Formula & Symmetry & System & Functional & Theoretical band gap [eV] \\
\hline
Sc₆SnTe₁₀ & R3̄m & +3% (0001) biaxial strain & HSE06+D3 & 0.84 \\
CoFe₄IrSi₂ & P4̄m2 & - & PBEsol+DMFT & 0.00 \\
AlGaIn₂Ni₁₂ & I4/mmm & -2.4% (001) biaxial strain & GGA-PBEsol & 0.00 \\
Ba₂Bi₂Zn & Ibam & uniaxial strain ε = -1.2% along [010] & PBEsol+D3 & 0.20 \\
GeO₄V & I4̄ & - & HSE & 2.76 \\
Co₂Pd₂Pt & I4mm & - & LDA & 0.00 \\
NbRu₇ & Fm3̄m & - & rSCAN & 0.00 \\
Bi₄Cu₃La₃ & I4̄3d & uniaxial strain ε = -1% along [110] & HSE & 0.51 \\